Computed values

Calculations on a (110) thin film of SrCaPBr (roughly 9 angstroms thick, using the ordered phase's crystallographic axes, outermost calcium atoms replaced by zinc) with DFT (PBEsol) yield an electron work function of 4.08 eV.

With rVV10, we obtain for the (001) surface of rocksalt hafnium mononitride [Fm-3m, cubic] (d_slab = 11.4 Å) an electron work function of 2.67 eV. In the lab, HfN (Fm-3m) shows a work function of 3.7 eV.

With DFT (r2SCAN), we obtain for a sheet of MoVS3Te [Pm] (1 layer) (remark: doubtful) an electron work function of 6.06 eV.

With DFT (PBEsol), we obtain for the (10-10) surface of rhenium nitride (Re2N) [P6_3/mmc, hexagonal] (d_slab = 4.9 Å) an electron work function of 4.99 eV.

Calculations on the (100) surface of intermetallic TiCd [P4/nmm, tetragonal] (d_slab = 10.0 Å) with DFT (PBEsol) yield an electron work function of 3.70 eV.

Calculations on the (100) surface of intermetallic Cu2NiSn [Ama2, orthorhombic] (d_slab = 6.5 Å) with DFT (PBE) yield an electron work function of 4.54 eV.

Calculations on the (110) surface of NaPb [P4/mmm] (11.9 Å film) with DFT (r2SCAN) yield an electron work function of 3.06 eV.

Calculations on an isolated sheet of HfSeTe [P3m1, trigonal] (thickness 1 layer) with vdW-DF-C09 yield an electron work function of 4.87 eV.